First-principles data

* AlFe in Pm-3m, in tension along [111], other stresses relaxed: r2SCAN meta-GGA (remark: a lower, probably false magnetic state was set aside; run without spin, though a magnetic state lies lower at the highest stress; past the first instability in r2SCAN) shortest Fe–Al bond length at peak stress among bonds present in the unstrained crystal 2.44 Å, length of the longest original Fe–Al bond at the stress maximum 3.07 Å, minimum Fe–Fe distance at maximum stress among atoms that are neighbors in the unstrained crystal 3.01 Å, length of the longest original Fe–Fe bond at the stress maximum 3.01 Å, minimum Al–Al distance at maximum stress among atoms that are neighbors in the unstrained crystal 3.01 Å, length of the longest original Al–Al bond at the stress maximum 3.01 Å